Simulation summary

Q: What does r²SCAN give for an In atom (neighbours O at 2.05, 2.18, 2.20 and 2.31 Å; nearest metal Zn at 3.04 Å; 1.93 Å from the defect) with the most spin in its sphere at an O vacancy with one H 2.4 Å away (charge 0; as H on metal; the missing O was bonded to 2 In and 1 Zn; the metals nearest to the vacant site are In at 1.9 Å, In at 2.3 Å, Zn at 2.4 Å, In at 3.2 Å and Zn at 3.3 Å) in low-density non-crystalline InGaZnO4 (mass density 5.53 g/cm³) (remark: not checked against measurements; a learned potential made the glass; this method's Ga and In couplings were 30 to 70% too small in two measured radicals; the isotropic part lacks core polarization; this form is never the stable one in HSE06)?
A: The ¹¹⁵In isotropic hyperfine coupling constant is 4706 MHz, the ¹¹⁵In HFCC (smallest-magnitude principal component) is 4603 MHz, the ¹¹⁵In A-tensor principal value (middle by absolute value) is 4604 MHz and the principal ¹¹⁵In hyperfine coupling constant of greatest magnitude is 4911 MHz.